BeCdSeTe [Cc] / HISS (remark: doubtful: it includes the strain energy of another functional's geometry) / enthalpy of mixing ΔH_mix from the I-42d end members Be2SeTe and Cd2SeTe 27.80 meV per atom